{"formula": "SrPdAuSi2", "sg": "I-4m2", "case": "In substituting for Si, 1 in 10", "xc": "r2SCAN", "substitution energy [eV]": 0.0}
{"formula": "AgSn4", "sg": "P4/nbm", "case": "(101) surface, 6.6 Å film", "xc": "LDA", "remark": "doubtful: it includes the strain energy of another functional's geometry", "surface energy [J/m²]": 0.6}
{"formula": "YSI", "case": "2D form", "xc": "r2SCAN", "ionization potential [eV]": 7.0}
{"formula": "Al3FeMn2", "sg": "P4/mmm", "xc": "v2-sregTM", "density of states within about 0.2 eV of the Fermi level [states/eV per atom]": 0.556, "spin polarisation near the Fermi level [%]": -52.13, "largest spin moment on one atom [μB]": 2.080}
{"formula": "InAlO3", "sg": "Pnma", "case": "(100) surface, 7.9 Å film", "xc": "HSE06", "ionization potential [eV]": 7.6}
{"formula": "ZrAg3NaSe4", "sg": "P-43m", "xc": "HSE06", "longitudinal speed of sound in a polycrystal [km/s]": 2.989, "transverse speed of sound in a polycrystal [km/s]": 1.505, "elastic Debye temperature [K]": 164.5}
{"formula": "Ti2NbZr3Ge4", "sg": "Amm2", "xc": "SevenNet-0 (machine-learned potential)", "formation energy [eV per atom]": -0.7}
{"formula": "Ba2Ge2As3P", "sg": "C2", "xc": "MACE-MPA-0 (machine-learned potential)", "bulk modulus [GPa]": 42}
{"formula": "AgAuC4N4", "sg": "P2/c", "case": "Se(N) (site 2 of 2), 1 in 16", "xc": "r2SCAN", "substitution energy [eV]": 2.0}
{"formula": "Ir5Mg2B2As", "sg": "P4/mbm", "case": "F(B), 1 in 12", "xc": "MS-B86bl", "density of states within about 0.4 eV of the Fermi level [states/eV per atom]": 0.293}
{"formula": "Pt3W", "sg": "P63/mmc", "xc": "PBEsol", "volume [Å³ per atom]": 15}
{"formula": "Pt2AuCu", "sg": "R-3m", "xc": "HISS", "calculated band gap [eV]": 0.0}